Simulation summary

CaCuSSe2Y (space group Cmcm, #63) | HSE06+SOC | undoped conductivity over relaxation time (a, 900 K) 7.9e-05 ×10¹⁸ per Ω m s | undoped conductivity over relaxation time (b, 900 K) 4.3e-05 ×10¹⁸ per Ω m s | undoped conductivity over relaxation time (c, 900 K) 3.9e-05 ×10¹⁸ per Ω m s
AsOYZn (space group R-3m, #166), T = 300 K | r2SCAN meta-GGA | frequency below which heat is carried (50%) 53 cm-1 | frequency below which heat is carried (90%) 123 cm-1
GdPtSb (space group F-43m, #216), T = 600 K | r2SCAN meta-GGA | lattice thermal conductivity 1.9 W/(m K) | isotopically pure lattice thermal conductivity 1.9 W/(m K) | lattice thermal conductivity in 100 nm grains 1.4 W/(m K) | lattice thermal diffusivity 1.1 mm²/s | isochoric heat capacity 1.69 MJ/(m³ K) | heat capacity weighted anharmonic linewidth percent of frequency 3.3
BiMnO6Sb (space group P-31c, #163) | r2SCAN+U | energy above hull 0.0 meV/atom | density 7.02 g/cm³ | formation energy with spin-orbit coupling -1.630 eV/atom